Computed values

Crystal	Symmetry	System	Method	Initial modulus of elasticity [GPa]
W	Pm-3n	A15 structure, uniaxial tension along [111], all other stress components relaxed	r2SCAN	291
ZrN	Fm-3m	under [221] uniaxial tensile stress	r2SCAN	340
NiAl3	Pnma	cementite-type structure, axes c < a < b, in tension along [100], other stresses relaxed	r2SCAN	166
PtAl2	Fm-3m	fluorite-type structure, in tension along [221], other stresses relaxed	r2SCAN	130